DFT results

formula & case & theory & remark & energy relative to the wurtzite phase [meV per formula unit] \\
\hline
sphalerite-type Al$_{0.75}$Sc$_{0.25}$N with La occupying 2.08% of the cation sublattice & fully relaxed, single Al$_{35}$Sc$_{12}$LaN$_{48}$ SQS & DFT (LDA) & not checked against measurements & 105.7 \\
zinc blende AlN co-doped with 8.33% Zn and 4.17% Ta on the cation sites & fully relaxed, single Al$_{42}$Zn$_{4}$Ta$_{2}$N$_{48}$ SQS & r2SCAN+rVV10 & not checked against measurements & 82.1 \\
planar-constrained hexagonal h-GaN with 8.33% of the cations replaced by Mg and 8.33% by Zr & fully relaxed, single Ga$_{40}$Mg$_{4}$Zr$_{4}$N$_{48}$ SQS & DFT (LDA) & not checked against measurements & 330.2 \\
Ca/V co-doped rocksalt AlN with 8.33% Ca and 4.17% V on the cation sites & fully relaxed, single Al$_{42}$Ca$_{4}$V$_{2}$N$_{48}$ SQS & HSE06 on r2SCAN+rVV10 geometries & the same calculation in r2SCAN+rVV10 missed its lab check & 341.2 \\
halite-type AlN with scandium replacing 33.3% of the host cations & fully relaxed, single Al$_{32}$Sc$_{16}$N$_{48}$ SQS & DFT (PBEsol) & the same calculation in r2SCAN+rVV10 missed its lab check & 26.4 \\
layered hexagonal (held flat) Al0.67Sc0.33N with Mg on 6.25% of the cation sites and compensating vacancies on 2.08% of the N sites & stress-free, one quasi-random Al29Sc16Mg3N47 cell & DFT (r2SCAN) & not checked against measurements & 71.2 \\
zinc blende Al0.67Sc0.33N with Hf on 12.5% of the cation sites and compensating vacancies on 4.17% of the cation sites & stress-free, one quasi-random Al24Sc16Hf6N48 cell & DFT (PBEsol) & not checked against measurements & 191.0 \\
h-BN-like Ga$_{0.75}$Sc$_{0.25}$N with 8.33% Gd substitution on the cation sublattice, layers constrained to be planar & fully relaxed, single Ga$_{32}$Sc$_{12}$Gd$_{4}$N$_{48}$ SQS & HSE06 on r2SCAN+rVV10 geometries & not checked against measurements & 236.8 \\
zinc blende AlN with Zn on 8.33% of the cation sites and O on 8.33% of the anion sites & stress-free, one quasi-random Al44Zn4N44O4 cell & DFT (LDA) & not checked against measurements & 33.1 \\
zinc blende GaN co-doped with 4.17% Zn and 4.17% Zr on the cation sites & fully relaxed, single Ga$_{44}$Zn$_{2}$Zr$_{2}$N$_{48}$ SQS & DFT (r2SCAN) & not checked against measurements & 25.7 \\
sphalerite-type AlN with In occupying 4.17% of the cation sublattice & fully relaxed, single Al$_{46}$In$_{2}$N$_{48}$ SQS & r2SCAN+rVV10 & not checked against measurements & 43.6 \\
zinc blende AlN with Hf on 6.25% of the cation sites and compensating vacancies on 2.08% of the cation sites & stress-free, one quasi-random Al44Hf3N48 cell & DFT (LDA) & not checked against measurements & 59.4 \\
Ca/Hf co-doped rocksalt Al$_{0.75}$Sc$_{0.25}$N with 2.08% Ca and 2.08% Hf on the cation sites & fully relaxed, single Al$_{34}$Sc$_{12}$HfCaN$_{48}$ SQS & DFT (PBEsol) & the same calculation in r2SCAN+rVV10 missed its lab check & 80.2 \\
zb-Al$_{0.67}$Sc$_{0.33}$N:Ge with Ge on 18.8% of cation sites and compensating cation vacancies on 6.25% & fully relaxed, single Al$_{20}$Sc$_{16}$Ge$_{9}$N$_{48}$ SQS & DFT (r2SCAN) & not checked against measurements & 94.6 \\
sphalerite-type Al$_{0.67}$Sc$_{0.33}$N with In occupying 2.08% of the cation sublattice & fully relaxed, single Al$_{31}$Sc$_{16}$InN$_{48}$ SQS & DFT (r2SCAN) & not checked against measurements & 98.5 \\
zinc blende AlN co-doped with 4.17% Zn and 4.17% Ti on the cation sites & fully relaxed, single Al$_{44}$Zn$_{2}$Ti$_{2}$N$_{48}$ SQS & DFT (PBEsol) & not checked against measurements & 51.1 \\